First-principles data

tetragonal Sr$_{3}$Ca$_{4}$ (I4/mmm, No. 139), neutral calcium vacancy (VCa) (next to 8 Ca and 6 Sr), 35-atom cell by r2SCAN -> electronic density of states near the Fermi level (within about 0.4 eV) 1.328 states/eV per atom
BaAuCu (P-6m2), Cd substituting for Au, 1 in 8 by SG4 (remark: doubtful) -> electronic density of states near the Fermi level (within about 0.4 eV) 0.431 states/eV per atom
hexagonal yttrium disilicide, yttrium-site scandium (ScY), 1 in 8 by MS-B86bl -> electronic density of states near the Fermi level (within about 0.4 eV) 0.522 states/eV per atom
monoclinic Y$_{3}$Ir$_{7}$Ni$_{2}$ (C2/m, No. 12) by PBEsol -> electronic density of states near the Fermi level (within about 0.4 eV) 0.812 states/eV per atom
rhombohedral La$_{8}$As$_{3}$PSe$_{4}$ (R-3m, No. 166), selenium-site chlorine (ClSe) (site 1 of 2), 1 in 8 by HSE06 -> electronic density of states near the Fermi level (within about 0.4 eV) 0.356 states/eV per atom
monoclinic ordered Al$_{0.5}$Ga$_{0.5}$In$_{3}$N$_{3}$As (Cm, No. 8) by LDA -> electronic density of states near the Fermi level (within about 0.4 eV) 0.096 states/eV per atom
tetragonal La$_{5}$Al$_{2}$Sn (I4/mcm, No. 140), neutral aluminum on the tin site (AlSn), 32-atom cell by HSE06 -> electronic density of states near the Fermi level (within about 0.4 eV) 0.812 states/eV per atom
monoclinic CaSc$_{2}$Zn$_{9}$ (C2/m, No. 12) by HSE06 -> electronic density of states near the Fermi level (within about 0.4 eV) 0.410 states/eV per atom
tetragonal RuCu$_{3}$Zn$_{4}$ (P4/mmm, No. 123) by LDA -> electronic density of states near the Fermi level (within about 0.4 eV) 0.376 states/eV per atom
monoclinic Ge$_{8}$Si$_{5}$C$_{3}$ (Cm, No. 8), silicon-site arsenic (AsSi) (site 1 of 5), 1 in 15 by LDA -> electronic density of states near the Fermi level (within about 0.4 eV) 0.165 states/eV per atom
Pd3NiSi4 (Pm) by HSE06 -> electronic density of states near the Fermi level (within about 0.4 eV) 0.235 states/eV per atom
orthorhombic TaSn$_{2}$ (Fddd, No. 70) by PBEsol -> electronic density of states near the Fermi level (within about 0.4 eV) 0.505 states/eV per atom
Hf3Cu2Zn3 (P-62m), neutral Cu-on-Zn antisite, 24-atom cell by OFR2 -> electronic density of states near the Fermi level (within about 0.4 eV) 0.763 states/eV per atom
tetragonal perovskite SrNbO$_{3}$ (I4/mcm, No. 140), neutral niobium vacancy (VNb), 30-atom cell by optB88-vdW -> electronic density of states near the Fermi level (within about 0.4 eV) 0.101 states/eV per atom
hexagonal Ba$_{5}$Al$_{6}$ (P-6m2, No. 187) by r2SCAN+D3(BJ) -> electronic density of states near the Fermi level (within about 0.4 eV) 0.635 states/eV per atom
tetragonal ZrCuAl$_{2}$ (P4/mmm, No. 123) by r2SCAN-L -> electronic density of states near the Fermi level (within about 0.4 eV) 0.402 states/eV per atom
monoclinic W$_{2}$VSnS$_{8}$ (Cm, No. 8), tungsten-site tantalum (Ta$_{W}$) (site 1 of 2), 1 in 4 by rVV10 -> electronic density of states near the Fermi level (within about 0.4 eV) 0.514 states/eV per atom, spin polarization P close to the Fermi level -6.36 %, net spin magnetic moment per cell 1.263 Bohr magnetons, largest single-site spin moment (m$_{max}$) 0.571 Bohr magnetons
monoclinic Nb$_{5}$Al (C2/m, No. 12), aluminum-site cadmium (CdAl), 1 in 4 by LDA -> electronic density of states near the Fermi level (within about 0.4 eV) 0.944 states/eV per atom
cubic Co$_{15}$ReFe$_{16}$ (Fm-3m, No. 225) by WC -> electronic density of states near the Fermi level (within about 0.4 eV) 0.934 states/eV per atom, spin polarization P close to the Fermi level -53.06 %, largest single-site spin moment (m$_{max}$) 2.800 Bohr magnetons
tetragonal Ag$_{3}$SiTe$_{4}$ (I-42m, No. 121), tellurium-site iodine (ITe), 1 in 16 by LDA -> electronic density of states near the Fermi level (within about 0.4 eV) 0.456 states/eV per atom
tetragonal CaSc$_{2}$Pt$_{3}$ (P4/mmm, No. 123), calcium-site yttrium (YCa), 1 in 4 by r2SCAN -> electronic density of states near the Fermi level (within about 0.4 eV) 0.495 states/eV per atom
orthorhombic Sc$_{5}$PS$_{4}$ (Immm, No. 71), neutral sulfur vacancy (VS) (site 2 of 2), 30-atom cell by r2SCAN -> electronic density of states near the Fermi level (within about 0.4 eV) 0.479 states/eV per atom
tetragonal La$_{4}$Rh (I4$_{1}$/amd, No. 141), lanthanum-site strontium (SrLa), 1 in 24 by N12 -> electronic density of states near the Fermi level (within about 0.4 eV) 1.522 states/eV per atom
rhombohedral MgSc$_{2}$Au$_{4}$Al (R-3m, No. 166), magnesium-site indium (InMg), 1 in 4 by HSE06 -> electronic density of states near the Fermi level (within about 0.4 eV) 0.371 states/eV per atom
YSc6Se7S (P-4m2), middle pair by HSE06 -> electronic density of states near the Fermi level (within about 0.4 eV) 0.399 states/eV per atom
Sr2TiMoO6 (P4/mmm) by OFR2 -> electronic density of states near the Fermi level (within about 0.4 eV) 0.283 states/eV per atom
cubic PdAl$_{2}$ (Fm-3m, No. 225), palladium-site cobalt (CoPd), 1 in 8 by r2SCAN+rVV10 -> electronic density of states near the Fermi level (within about 0.4 eV) 0.404 states/eV per atom
trigonal Nb$_{2}$W$_{4}$Mo$_{3}$ (P-3m1, No. 164), neutral niobium on the molybdenum site (NbMo) (next to 8 W), 36-atom cell by SOGGA -> electronic density of states near the Fermi level (within about 0.4 eV) 0.482 states/eV per atom
tetragonal Ti$_{2}$RuB$_{2}$ (P4/mbm, No. 127), neutral ruthenium on the titanium site (RuTi), 30-atom cell by LDA -> electronic density of states near the Fermi level (within about 0.4 eV) 0.431 states/eV per atom
hexagonal Ca$_{2}$Cu$_{3}$Zn (P6$_{3}$/mmc, No. 194) by r2SCAN -> electronic density of states near the Fermi level (within about 0.4 eV) 0.520 states/eV per atom
tetragonal ordered Hf$_{0.5}$Zr$_{0.5}$Pt$_{6}$Ag (I4/mmm, No. 139) by LDA -> electronic density of states near the Fermi level (within about 0.4 eV) 0.791 states/eV per atom
Nb2V3Fe (P63/mmc), neutral Fe-on-Nb antisite, 36-atom cell by PBEsol -> electronic density of states near the Fermi level (within about 0.4 eV) 1.067 states/eV per atom, spin polarization P close to the Fermi level 1.53 %, net spin magnetic moment per cell 3.628 Bohr magnetons, largest single-site spin moment (m$_{max}$) 2.506 Bohr magnetons